DFT results

Calculations on YAgAl (11-20) in No. 187 (4.6-Å-thick slab) with DFT-r2SCAN (remark: doubtful: the cells may differ in a second way, such as a distortion that only some of them made, so their differences needn't come from the stated change) yield a specific surface energy of 1.36 J/m2.
Calculations on Pd$_2$Ga$_2$Al (10-10) in No. 164 (11.0-Å-thick slab) with DFT-PBEsol yield a specific surface energy of 1.66 J/m2.
With DFT-r2SCAN, we obtain for BaZnTiSe$_4$ in No. 125 an E$_{form}$ of -1.48 eV atom⁻¹.
Calculations on Mo$_2$GeSi$_3$ in No. 99 with DFT-HSE06 yield a N(E) within ~0.2 eV of E$_F$ of 0.049 states/eV per atom.
With DFT (LDA), we obtain for strontium carbonate (110) in No. 40 (10.7-Å-thick slab) (remark: doubtful: it includes the strain energy of another functional's geometry) a specific surface energy of 0.41 J/m2.
Calculations on YbPd$_2$Pt in No. 123 with DFT-HSE06 yield a N(E) within ~0.4 eV of E$_F$ of 2.464 states/eV per atom and an YbPt$_3$–YbPd$_3$ mixing energy (Pm-3m endmembers as reference) of 1.324 meV atom⁻¹.
With MACE-MPA-0 (machine-learned potential), we obtain for magnesium zirconate (11-20) in No. 148 (5.3-Å-thick slab) a specific surface energy of 0.91 J/m2.
Calculations on Fe$_{Pt}$ (site 1 of 3) in Pt$_5$Ag$_3$ in No. 8 (sublattice concentration 1/20) with vdW-DF yield a N(E) within ~0.4 eV of E$_F$ of 0.748 states/eV per atom, a DOS spin polarization near E$_F$ of -6.00 %, a M$_{tot}$ per cell of 3.759 μB and a max. atomic spin moment m$_s$ of 3.165 μB.
With DFT-r2SCAN, we obtain for MoGeSi (100) in No. 129 (8.5-Å-thick slab) a specific surface energy of 2.13 J/m2.
Calculations on Pb$_{Sn}$ (site 3 of 3) in Bi$_2$Sn$_3$As$_6$ in No. 8 (sublattice concentration 1/9) with SOGGA (remark: doubtful: it includes the strain energy of another functional's geometry) yield a ΔE$_{sub}$ of 0.16 eV.
Calculations on HgPbO$_3$ (11-20) in No. 148 (8.7-Å-thick slab) with DFT-HSE06 (remark: doubtful: it includes the strain energy of another functional's geometry) yield a specific surface energy of 0.64 J/m2.
Calculations on BaAuZnIn (11-20) in No. 160 (6.8-Å-thick slab) with DFT-r2SCAN yield a specific surface energy of 0.63 J/m2.
With N12, we obtain for MgZn$_2$WN$_4$ in No. 121 an average electron effective mass of 0.64 mₑ.
Calculations on Ti$_6$TlSnC$_2$ in No. 225 with DFT-HSE06 yield a compression modulus of 167 GPa.
With DFT-r2SCAN, we obtain for Ag$_4$ZnIn$_2$ (001) in No. 12 (14.6-Å-thick slab) a calculated bandgap of 0.00 eV.
With SevenNet-0 (machine-learned potential), we obtain for CsCl-type TmAu (110) (7.5-Å-thick slab) a specific surface energy of 0.76 J/m2.